DFT results

When ordered Mg0.25Cd0.5Zn0.25O (No. 6) is calculated with DFT-PBEsol, the shortest Cd nearest-neighbour distance is 2.182 Å and the longest center-to-vertex distance in the Cd coordination polyhedron is 2.239 Å.